{"formula": "the reaction CN* → C* + N* on Si-terminated TaSi2(10-12)", "xc": "harmonic transition-state theory on RPBE//rev-vdW-DF2", "remark": "the surface itself rearranges", "log10 k_fwd (s⁻¹) at 200 °C": 3.4, "log10 k_fwd (s⁻¹) at 300 °C": 5.0, "log10 k_fwd (s⁻¹) at 400 °C": 6.2, "log10 kb (s⁻¹ per site, unit coverages) at 300 °C": 1.5}
{"formula": "Al(C2H5)2Cl adspecies on the Al termination of RuAl(100)", "xc": "rev-vdW-DF2", "change in zero-point energy upon adsorption [eV]": 0, "q_ads (Bader) [e]": -0.43, "adsorption-induced work function change at a coverage of one adsorbate per 1.07 nm² [eV]": 0.16, "harmonic ν_max of the adsorbate [cm⁻¹]": 2987}
{"formula": "Si0.5Ge0.5(100)-(2×1):H (1 H per dimer atom)", "case": "reaction Ru(tmm)(CO)3 → Ru(tmm)(CO)2* + CO (Ru(tmm)(CO)3 = tricarbonyl(trimethylenemethane)ruthenium), lateral cell area: 1.22 nm²", "xc": "ωB97M-V//r2SCAN+rVV10", "remark": "not checked against measurements; one random arrangement of the alloy", "reaction energy with the products still adsorbed, referenced to the separated reactants [eV]": 0.06, "net reaction energy with reactants and products at infinite separation [eV]": 0.24, "desorption energy E_des of the gas-phase product [eV]": 0.18}
{"formula": "alpha-Ga2O3", "sg": "R-3c", "case": "interstitial Si, in the growth that favours it most, with chemical potentials relative to the elements of -2.39 eV for Si", "xc": "r2SCAN with HSE06 band edges", "remark": "a lower state may be missing; not checked against measurements", "formation energy in the +2 charge state with the Fermi level at the valence band maximum [eV]": -1.33}
{"formula": "amorphous indium gallium zinc oxide with an atomic ratio of In:Ga:Zn = 2:1:1", "case": "O atom (bonded to 3 In and 1 Ga; 3.33 Å from the defect) at interstitial H (charge -1; as a hydroxyl; nearest metals Ga at 2.5 Å, Ga at 2.6 Å, In at 2.8 Å, Ga at 3.1 Å and Ga at 3.1 Å)", "xc": "HSE06 on r2SCAN geometries", "remark": "such values missed their lab check; a learned potential made the glass; it may ionize in a larger cell; metals trap two of the electrons, and in HSE06 such forms are almost never as stable as charge +1; includes a lasting rearrangement of the glass", "¹⁷O quadrupolar coupling constant C_Q [MHz]": 1.80}
{"formula": "monoclinic HZO", "sg": "Pc, monoclinic", "case": "fluorine-hydrogen pair (F_{O}–H_{i}), polar orthorhombic phase, Hf and Zr in alternate (001) planes, charge -2, at a 3-fold site of O, C1 symmetry, local vibrational mode: the highest of 3", "xc": "DFT (r2SCAN)", "harmonic frequency ω [cm⁻¹]": 1707, "harmonic vibrational frequency (96-site supercell, single k-point) [cm⁻¹]": 1719, "ω_harm (defect H → D) [cm⁻¹]": 1217}
{"formula": "the gas-phase dissociative ionization e⁻ + CrCl4 → CrCl3⁺ + Cl + 2 e⁻", "xc": "ωB97M-V//ωB97X-D3(BJ)", "remark": "not checked against measurements", "minimum energy thermochemically required for the reaction at 0 K [eV]": 12.72}
{"formula": "a-InZnO (In:Zn = 1:3)", "case": "O atom (bonded to 1 In and 3 Zn; 3.61 Å from the defect) (the lower in coupling of 2 such) at an O vacancy holding two H (charge +2; as one H on metal and a hydroxyl; the missing O was bonded to 1 In and 3 Zn; nearest metals Zn at 2.0 Å, Zn at 2.3 Å, Zn at 2.4 Å, In at 2.4 Å and Zn at 3.2 Å)", "xc": "DFT (r2SCAN)", "remark": "such values missed their lab check; a learned potential made the glass", "¹⁷O quadrupolar coupling constant C_Q [MHz]": -2.41, "asymmetry parameter of the nuclear quadrupole interaction": 0.74}